Computed values

Within HSE06+BSE, Ca2AlNbO6 (space group Fm-3m) is found to have a binding energy of the lowest direct exciton of 0.691 eV and a refractive index at 589 nm with excitons of 2.213.
Sn5S6Te4 (space group P3m1) (+1.6% biaxial strain in the (0001) plane) was studied in TM, where its density of states within about 0.4 eV of the Fermi level equals 0.239 states/eV per atom.
Within DFT-PBEsol, ordered Mg₀.₄Hg₀.₆S (space group I4̄m2) is found to have a hole mass (harmonic mean over directions) of 0.279 m_e.
Within SCAN, AlBPSb (space group Pm) is found to have a reflectance at 589 nm of 33.87 %, a refractive index at 589 nm of 3.768, an extinction coefficient at 589 nm of 0.240, a refractive index at 193 nm of 1.426 and an extinction coefficient at 193 nm of 2.846.
FePt3 (space group I4/mmm) (+0.75% biaxial strain in the (001) plane) was studied in DFT-PBEsol, where its density of states within about 0.2 eV of the Fermi level equals 1.098 states/eV per atom, its mean Fermi velocity equals 2.746 10⁵ m/s, its spin polarisation near the Fermi level equals -5.15 %, its largest spin moment on one atom equals 3.087 μB, its orbital moment of the most magnetic element equals 0.091 μB and its energy relative to the unstrained cell equals 1.425 meV/atom. Experiment gives unstrained FePt3 (Pm-3m) an ordered moment of 3.3 μB (for Fe).
Hf₂Ti₂IrCu (space group P4/mmm) was studied in DFT-r2SCAN, where its density of states within about 0.2 eV of the Fermi level equals 0.433 states/eV per atom.
Within DFT-PBEsol, Ti₆CrOsRu₄ (space group Immm) is found to have a volume of 14.0 Å³/atom.
Within MACE-MPA-0 (machine-learned potential), Mg2TaN3 (space group C2/c) (-1.5% uniaxial strain along [010]) is found to have an energy relative to the unstrained cell of 0.799 meV/atom and a uniaxial stress, positive in tension of -1.355 GPa.
Within EV93, Nb₃Co₃Pt₂ (space group Pmm2) (at the lattice parameters of Mo₃Co₃Pt₂) is found to have a density of states within about 0.2 eV of the Fermi level of 0.888 states/eV per atom, a spin polarisation near the Fermi level of -15.99 % and a largest spin moment on one atom of 1.544 μB.
Within DFT-PBEsol, FeNiAs (space group P6̄2m) (remark: not the ground state) is found to have a formation energy of -0.19 eV/atom.
MnAl₂TiO₆ (space group R3) ((0001) in-plane biaxial strain of +1%) was studied in DFT-r2SCAN (remark: not the ground state), where its calculated band gap equals 1.58 eV.
Within r2SCAN+D3(BJ), PbCuSeF (space group P4/nmm) is found to have a volume of 18.1 Å³/atom.
Within rev-vdW-DF2, barium hexafluoroplumbate(IV) (space group R3̄) (remark: doubtful) is found to have a hole mass (harmonic mean over directions) of 3.980 m_e.
Ti₃CrTe₆ (space group R3̄) was studied in DFT-HSE06 (remark: doubtful), where its largest spin moment on one atom equals 3.712 μB.
CdTiTeO₆ (space group P3̄1m) was studied in DFT-PBEsol, where its volume equals 12.9 Å³/atom.
Within optB88-vdW, Zr₃NiLiCuAl₃ (space group P6̄2c) (at a pressure of 6 GPa) is found to have a density of states within about 0.4 eV of the Fermi level of 0.624 states/eV per atom.
Zn₂Pd₃Pt₃ (space group Pmmm) was studied in DFT-r2SCAN, where its density of states within about 0.2 eV of the Fermi level equals 0.954 states/eV per atom.
BaTiO3 (space group Pm-3m) (at 12 GPa) was studied in PET-OMat-S (machine-learned potential), where its longitudinal speed of sound in a polycrystal equals 7.744 km/s, its transverse speed of sound in a polycrystal equals 4.460 km/s and its elastic Debye temperature equals 638.8 K. Measurements on BaTiO3 (P4mm) at ambient pressure find a longitudinal speed of sound of 5.5 km/s (sample density 5.6 g/cm3) and a transverse speed of sound of 3.16 km/s (ceramic, poled, 90° cut to poling axis).
Within DFT-HSE06, TaCoGe (space group P42/mmc) is found to have a calculated band gap of 0.00 eV.
Ba₂RuBiO₆ (space group Fm3̄m) was studied in DFT-r2SCAN (remark: not the ground state), where its electron effective mass equals 1.72 m_e.
Cs2MoI3Br3 (space group P-3m1) (+2% biaxial strain in the (0001) plane) was studied in r2SCAN+rVV10, where its density of states within about 0.4 eV of the Fermi level equals 0.487 states/eV per atom, its spin polarisation near the Fermi level equals 76.65 % and its largest spin moment on one atom equals 1.964 μB.
Fe₅Ga₄Si (space group P4/mmm) (at the lattice parameters of Fe₅Al₄Si) was studied in DFT-HSE06, where its magnetic moment equals 0.59 μB/atom.
Within rVV10, In₆P₃AsSb₂ (space group P3m1) (uniaxial [0001] strain of +2%) is found to have a calculated band gap of 0.00 eV.
Sc₆RuSe₂ (space group P6̄2m) (at a pressure of 12 GPa) was studied in DFT-PBEsol, where its volume equals 17.2 Å³/atom.